{"formula": "amorphous SiO2 surface bearing 4.1 OH groups per nm²", "case": "reaction [C4H9O3P]H* + Hf(OtBu)4 → [C4H9O3P]Hf(OtBu)3* + tBuOH (Hf(OtBu)4 = tetrakis(tert-butoxo)hafnium) at a full inhibitor layer of butylphosphonic acid (bound by BuPO3H2 + OH* → PC4H10O3* + H2O; 3.4 per nm²), surface cell area 1.45 nm², p = 10 Pa", "xc": "transition-state theory on ωB97M-V//r²SCAN+rVV10", "remark": "not checked against measurements; a chelated product may be lower; from a constrained structure, not a true saddle; one patch of a glass that a learned potential made; the slab has a lower form; the top may be a constrained point on the way into the layer; with estimated vibrations", "log10 of the back-reaction rate constant in s⁻¹ at 250 °C": 10.0}
{"formula": "clean ruthenium (0001) surface", "case": "reaction C2H5O* + H2 → EtOH + H* at a full inhibitor layer of ethanol (bound by EtOH → C2H5O* + ½ H2; 5.7 per nm²), surface cell area 1.57 nm², p = 10 Pa", "xc": "transition-state theory on r²SCAN+rVV10", "remark": "this method missed its lab check on layers' densities and losses; a barrierless path may exist; a higher saddle may lie on the way", "log10 of the back-reaction rate constant in s⁻¹ at 250 °C": 6.7, "log10 of the reaction probability at 250 °C": -2.0}
{"formula": "hydroxylated monoclinic ZrO2(-111), with 4.5 bridging OH per nm²", "case": "reaction O-H* + MoCl5 → O-MoCl4* + HCl, 1.33 nm² cell, gas at 10 Pa", "xc": "transition-state theory on optB88-vdW//r²SCAN+rVV10", "remark": "r2SCAN+rVV10 missed its lab check on sticking probabilities; a lower path may exist; with estimated vibrations", "log10 of the back-reaction rate constant in s⁻¹ at 250 °C": 1.4, "log10 of the reaction probability at 250 °C": 0.0}
{"formula": "clean tungsten (110) surface", "case": "reaction MoCl5 → MoCl4* + Cl* at a full inhibitor layer of benzotriazole (bound by benzotriazole → C6H5N3*; 2.0 per nm²), surface cell area 1.48 nm², p = 10 Pa", "xc": "transition-state theory on rev-vdW-DF2//r²SCAN+rVV10", "remark": "not checked against measurements; an unconfirmed saddle; its electronic state is in doubt; the inhibitors move aside, over an unknown barrier; with estimated vibrations", "log10 of the back-reaction rate constant in s⁻¹ at 400 °C": 9.9}
{"formula": "wurtzite-phase ZnO(0001) hydroxylated to a coverage of 5.6 bridge-bonded OH per nm²", "case": "reaction O-H* + Hf(NMe2)4 → O-Hf(NMe2)3* + HNMe2 (Hf(NMe2)4 = tetrakis(dimethylamido)hafnium), surface cell area 1.08 nm², p = 10 Pa", "xc": "transition-state theory on optB88-vdW//r²SCAN+rVV10", "remark": "r2SCAN+rVV10 missed its lab check on sticking probabilities; crowded by its periodic images; the polar slab has an unscreened field", "log10 of the back-reaction rate constant in s⁻¹ at 250 °C": 6.1, "log10 of the reaction probability at 250 °C": 0.0}
{"formula": "amorphous HfO2 surface bearing 6.7 OH groups per nm²", "case": "reaction [C6H5N]H* + Hf(NEtMe)4 → [C6H5N]Hf(NEtMe)3* + HNEtMe (Hf(NEtMe)4 = tetrakis(ethylmethylamido)hafnium) at a full inhibitor layer of aniline (bound by aniline + OH* → C6H6N* + H2O; 4.2 per nm²), less one molecule per cell,, surface cell area 1.19 nm², p = 10 Pa", "xc": "transition-state theory on HSE06-D3(BJ)//r²SCAN+rVV10", "remark": "not checked against measurements; one patch of a glass that a learned potential made; with estimated vibrations", "log10 of the back-reaction rate constant in s⁻¹ at 250 °C": 12.0, "kB T² d ln k_des/dT for the gaseous product at 250 °C [eV]": 0.05, "log10[k_des(product) (s⁻¹)] at 250 °C": 12.5, "log10 of the reaction probability at 250 °C": -9.2}
{"formula": "clean (100)-oriented TiN surface", "case": "reaction MoOCl4 → MoOCl3* + Cl* at a full inhibitor layer of butanal (bound by butanal → C4H7O* + ½ H2; 5.6 per nm²), less one molecule per cell,, surface cell area 1.78 nm², p = 10 Pa", "xc": "transition-state theory on rev-vdW-DF2//r²SCAN+rVV10", "remark": "not checked against measurements; from a constrained structure, not a true saddle; other bonds change too; with estimated vibrations", "log10 of the back-reaction rate constant in s⁻¹ at 400 °C": 12.0}
{"formula": "NH2/NH3-terminated AlN(0001), with NH2 on 3/4 and NH3 on 1/4 of the topmost Al atoms", "case": "reaction N-H* + MoOCl4 → N-MoOCl3* + HCl, surface cell area 1.00 nm², p = 10 Pa", "xc": "transition-state theory on HSE06-D3(BJ)//r²SCAN+rVV10", "remark": "r2SCAN+rVV10 missed its lab check on sticking probabilities; other bonds change too; the adsorbed by-product has given its proton to another atom; the polar slab has an unscreened field", "log10 of the back-reaction rate constant in s⁻¹ at 250 °C": -1.0}
{"formula": "amorphous Si3N4 surface with 4.3 NH2 nm⁻² and 4.3 NH nm⁻²", "case": "reaction N-H* + Mo(NMe2)4 → N-Mo(NMe2)3* + HNMe2 (Mo(NMe2)4 = tetrakis(dimethylamido)molybdenum), surface cell area 1.16 nm², p = 10 Pa", "xc": "transition-state theory on ωB97M-V//r²SCAN+rVV10", "remark": "r2SCAN+rVV10 missed its lab check on sticking probabilities; a structure isn't fully relaxed; its edge-sharing tetrahedra may be unusually reactive; one patch of a glass that a learned potential made; the slab has a lower form", "log10 of the back-reaction rate constant in s⁻¹ at 250 °C": 10.9}
{"formula": "clean molybdenum (110) surface", "case": "reaction Mo(CO)6 → Mo(CO)5* + CO*, surface cell area 1.12 nm², p = 10 Pa", "xc": "transition-state theory on rev-vdW-DF2//r²SCAN+rVV10", "remark": "this method missed its lab check on sticking probabilities; a higher saddle may lie on the way", "log10 of the back-reaction rate constant in s⁻¹ at 250 °C": 5.3, "log10 of the reaction probability at 250 °C": 0.0}
{"formula": "amorphous TiO2 surface bearing 4.1 OH groups per nm²", "case": "reaction O-H* + Mo(PhEt)2 → O-Mo(PhEt)(PhEt·H)* (Mo(PhEt)2 = bis(ethylbenzene)molybdenum), surface cell area 1.46 nm², p = 10 Pa", "xc": "transition-state theory on rev-vdW-DF2//r²SCAN+rVV10", "remark": "this method missed its lab check on sticking probabilities; a lower path may exist; a spin crossing wasn't calculated; a structure isn't fully relaxed; its electronic state is in doubt; one patch of a glass that a learned potential made; the path was followed in a higher electronic state", "log10 of the back-reaction rate constant in s⁻¹ at 250 °C": 3.5}
{"formula": "clean copper (111) surface", "case": "reaction HfCl4 → HfCl3* + Cl* at a full inhibitor layer of hexanethiol (bound by HexSH → C6H13S* + ½ H2; 6.1 per nm²), surface cell area 1.48 nm², p = 10 Pa", "xc": "transition-state theory on rev-vdW-DF2//r²SCAN+rVV10", "remark": "not checked against measurements; a product has no bond to the surface, and might desorb; an inhibitor lifts off the surface, over an unknown barrier; from a constrained structure, not a true saddle; includes a rearrangement of the surface; the inhibitors move aside, over an unknown barrier; the top may be a constrained point on the way into the layer; with estimated vibrations", "log10 of the back-reaction rate constant in s⁻¹ at 250 °C": 0.9}